Calculated properties

Q: What does r2SCAN meta-GGA give for BaCaO6Os in P312, trigonal?
A: The mean net atomic charge of Ba from Bader analysis is 1.70 e, the mean net atomic charge of Ca from Bader analysis is 1.60 e, the mean net atomic charge of Os from Bader analysis is 3.00 e and the mean net atomic charge of O from Bader analysis is -1.05 e.

Task: estimate the r2SCAN meta-GGA result for Sc6GaBi2 in P-62m.
Answer: reflectivity at 450 nm 41 %, reflectivity at 550 nm 41 %, reflectivity at 633 nm 50 % and reflectivity at 650 nm 50 %